First-principles data

We ran r²SCAN on the (100) facet of orthorhombic Eu2BiS4 (Pnma, orthorhombic) (outermost layer Eu, subsurface S (out of BiS), S and BiS) and found that its work function is 4.07 eV.
When the (110) facet of orthorhombic Hf2AlSi2 (Immm, orthorhombic) (outermost layer Si, subsurface 2 Hf) is calculated with r²SCAN, the work function is 4.52 eV.
When the (001) surface of Fe4AlSi3 (P4/mmm) (ending in half a plane of AlSi over 2 Fe) is calculated with r²SCAN, the work function is 4.35 eV.
We ran r²SCAN on the (111) facet of cubic LaNiBi (F-43m, cubic) (outermost layer Bi, subsurface Ni) and found that its work function is 4.82 eV.
We ran r²SCAN on the (211) facet of filled skutterudite LaFe4P12 (outermost layer Fe (out of LaFe2), subsurface P) and found that its work function is 4.54 eV.
When the (100) facet of tetragonal V6MoMn (P4/mmm, tetragonal) (outermost layer V3Mo, subsurface V3Mn) is calculated with r²SCAN, the work function is 4.71 eV.
When the (100) facet of tetragonal MgGaN (P4/nmm, tetragonal) (outermost layer MgGaN, subsurface MgGaN) is calculated with r²SCAN, the work function is 3.63 eV.
When the (110) facet of monoclinic SbTeSe3 (P2_1/m, monoclinic) (outermost layer Se, subsurface 2 Se) is calculated with r²SCAN+rVV10, the work function is 4.85 eV.
We ran r²SCAN on the (0001) facet of hexagonal Y3NiPt2Zn3 (P-62m, hexagonal) (outermost layer Y3Ni, subsurface Pt2Zn3) and found that its work function is 3.14 eV.
We ran r²SCAN on the (001) surface of EuGa (C2/m) (ending in Eu over Eu and 2 Ga) and found that its work function is 2.69 eV.
When the (010) facet of orthorhombic ZrTe5 (Cmcm, orthorhombic) (outermost layer 2 Te, subsurface Te) is calculated with r²SCAN+rVV10, the work function is 4.44 eV.
We ran r²SCAN on the (0001) surface of TaNb2B6 (P6/mmm) (ending in Nb over 2 B and Nb) and found that its work function is 4.50 eV.
When the (001) facet of tetragonal Fe2Al3 (I4/mmm, tetragonal) (outermost layer Al, subsurface Fe) is calculated with r²SCAN, the work function is 3.28 eV.
When the (100) facet of Heusler Pd2MnAl (Fm-3m, cubic) (outermost layer a half layer of MnAl, subsurface 2 Pd) is calculated with r²SCAN, the work function is 3.77 eV.
When the (100) facet of tetragonal Sr2Nb5O9 (P4/mmm, tetragonal) (outermost layer Nb4O5, subsurface Sr2NbO4) is calculated with r²SCAN, the work function is 2.82 eV.
When the (010) facet of monoclinic CuSn2As3 (Cc, monoclinic) (outermost layer As, subsurface CuSnAs) is calculated with r²SCAN+rVV10, the work function is 4.71 eV.
When the (100) facet of orthorhombic MoCr2C (Cmcm, orthorhombic) (outermost layer MoCr2C, subsurface MoCr2C) is calculated with r²SCAN, the work function is 4.09 eV.
We ran r²SCAN on the (100) facet of monoclinic Sr3Pt4Si2 (C2/m, monoclinic) (outermost layer a half layer of Sr, subsurface Sr and PtSi) and found that its work function is 2.32 eV.
When the (100) facet of tetragonal BaAg2BiP (P4/nmm, tetragonal) (outermost layer BaAg2BiP, subsurface BaAg2BiP) is calculated with r²SCAN+rVV10, the work function is 3.61 eV.
We ran r²SCAN on the (0001) facet of hexagonal DyRh3B2 (P6/mmm, hexagonal) (outermost layer a half layer of Rh, subsurface DyB2) and found that its work function is 4.11 eV.
We ran r²SCAN on the (10-10) facet of hexagonal HoCuPb (P6_3mc, hexagonal) (outermost layer a half layer of Ho, subsurface CuPb) and found that its work function is 2.70 eV.
When the (110) facet of cubic Hf3Si (Pm-3m, cubic) (outermost layer a half layer of Hf, subsurface HfSi) is calculated with r²SCAN, the work function is 3.29 eV.
We ran r²SCAN+rVV10 on the (111) facet of tetragonal PbTe3 (P4/mmm, tetragonal) (outermost layer 2 Te, subsurface PbTe) and found that its work function is 4.35 eV.
When the (0001) facet of hexagonal Ti5Sn3 (P6_3/mcm, hexagonal) (outermost layer a half layer of Ti, subsurface Ti3Sn3) is calculated with r²SCAN, the work function is 3.56 eV.